formula & case & theory & remark & result \\
\hline
(Be, Ge)-codoped w-AlN with Be on 12.5% and Ge on 12.5% of cation sites & zero pressure, one Al$_{36}$Be$_{6}$Ge$_{6}$N$_{48}$ SQS, single-domain state & HSE06 & not checked against measurements & piezoelectric constant e33 1.29 C/m²; piezoelectric constant e31 -0.50 C/m²; piezoelectric constant e15 -0.27 C/m²; piezoelectric constant e31,f of a clamped film -0.86 C/m² \\
charge-compensated wurtzite GaN with 2.08% of the cation sites and 2.08% of the N sites vacant & Ga$_{47}$N$_{47}$ supercell, zero stress, monodomain & r2SCAN+rVV10 & not checked against measurements & piezoelectric constant e33 0.76 C/m²; piezoelectric constant e31 -0.49 C/m²; piezoelectric constant e15 -0.31 C/m²; piezoelectric constant e31,f of a clamped film -0.68 C/m² \\
wurtzite ZnO & stress-free, single domain & r2SCAN+rVV10 & - & piezoelectric constant e33 1.33 C/m²; piezoelectric constant e31 -0.67 C/m²; piezoelectric constant e15 -0.53 C/m²; piezoelectric constant e31,f of a clamped film -1.38 C/m² \\
wurtzite GaN with 33.3% Gd on the cation sublattice & (0001)-oriented film at +1% biaxial strain, single Ga$_{32}$Gd$_{16}$N$_{48}$ special quasirandom structure, monodomain & PBEsol & not checked against measurements & piezoelectric constant e33 1.84 C/m²; piezoelectric constant e31 -0.60 C/m²; piezoelectric constant e15 -0.28 C/m²; piezoelectric constant e31,f of a clamped film -1.58 C/m² \\
polar orthorhombic (Pca21) ZrO$_{2}$ with Mg on 3.12% of the cation sites and compensating vacancies on 1.56% of the O sites & Zr$_{31}$MgO$_{63}$ SQS (one configuration), (111) film, in-plane strain +3% biaxial, single domain, long axis labelled 1, polarization axis labelled 3 with its sense taken from the fluorite parent & r²SCAN & not checked against measurements; the polar phase is strongly distorted & piezoelectric constant e33 -1.52 C/m²; piezoelectric constant e31 -3.49 C/m²; piezoelectric constant e32 -2.61 C/m²; piezoelectric constant e15 -0.34 C/m²; piezoelectric constant e24 0.94 C/m² \\
(Ca, Zr)-codoped w-AlN with Ca on 8.33% and Zr on 8.33% of cation sites & (0001)-oriented film at -3% biaxial strain, single Al$_{40}$Ca$_{4}$Zr$_{4}$N$_{48}$ special quasirandom structure, monodomain & LDA & not checked against measurements & piezoelectric constant e33 1.19 C/m²; piezoelectric constant e31 -0.81 C/m²; piezoelectric constant e15 -0.66 C/m²; piezoelectric constant e31,f of a clamped film -1.25 C/m² \\
wurtzite GaN with Sc on 33.3% of the cation sites, with the dopants filling adjacent basal planes in turn & stress-free, Ga32Sc16N48 cell, single domain & LDA & not checked against measurements & piezoelectric constant e33 1.03 C/m²; piezoelectric constant e31 -0.40 C/m²; piezoelectric constant e15 -0.39 C/m²; piezoelectric constant e31,f of a clamped film -0.83 C/m² \\
La–Ce co-doped polar o-phase ZrO$_{2}$ (Pca2_1) with La on 12.5% and Ce on 6.25% of cation sites, compensated by vacancies on 3.12% of O sites & σ = 0, Zr$_{26}$La$_{4}$Ce$_{2}$O$_{62}$ SQS (one configuration), monodomain, direction 1 = longest axis, direction 3 = +P defined from the fluorite structure & LDA & not checked against measurements; the polar phase is strongly distorted & piezoelectric constant e33 -0.66 C/m²; piezoelectric constant e31 0.55 C/m²; piezoelectric constant e32 -0.07 C/m²; piezoelectric constant e15 0.33 C/m²; piezoelectric constant e24 0.76 C/m² \\
wurtzite AlN with 16.7% Sc on the cation sublattice & zero pressure, one Al$_{40}$Sc$_{8}$N$_{48}$ SQS, single-domain state & HSE06 & - & piezoelectric constant e33 2.01 C/m²; piezoelectric constant e31 -0.69 C/m²; piezoelectric constant e15 -0.28 C/m²; piezoelectric constant e31,f of a clamped film -1.58 C/m² \\
polar orthorhombic (Pca21) ZrO2 & (011) film at -3% biaxial strain, single domain, axis 1 the long one and 3 along the polarization as counted from fluorite & r²SCAN & not checked against measurements & piezoelectric constant e33 -1.83 C/m²; piezoelectric constant e31 -0.87 C/m²; piezoelectric constant e32 -1.66 C/m²; piezoelectric constant e15 0.01 C/m²; piezoelectric constant e24 1.02 C/m² \\
Zn- and Mo-codoped o-ZrO$_{2}$ (Pca2₁), Zn at 3.12% and Mo at 3.12% of the cation sublattice & σ = 0, Zr$_{30}$ZnMoO$_{64}$ SQS (one configuration), monodomain, direction 1 = longest axis, direction 3 = +P defined from the fluorite structure & r²SCAN & not checked against measurements & piezoelectric constant e33 -2.18 C/m²; piezoelectric constant e31 -3.60 C/m²; piezoelectric constant e32 -2.69 C/m²; piezoelectric constant e15 -0.46 C/m²; piezoelectric constant e24 0.67 C/m² \\
polar orthorhombic (Pca21) Hf$_{0.5}$Zr$_{0.5}$O$_{2}$ with Ga on 6.25% of the cation sites and compensating vacancies on 1.56% of the O sites & Hf$_{15}$Zr$_{15}$Ga$_{2}$O$_{63}$ SQS (one configuration), (111) film, in-plane strain 0% biaxial, single domain, long axis labelled 1, polarization axis labelled 3 with its sense taken from the fluorite parent & LDA & not checked against measurements & piezoelectric constant e33 -1.29 C/m²; piezoelectric constant e31 -0.76 C/m²; piezoelectric constant e32 -1.42 C/m²; piezoelectric constant e15 -0.11 C/m²; piezoelectric constant e24 0.99 C/m² \\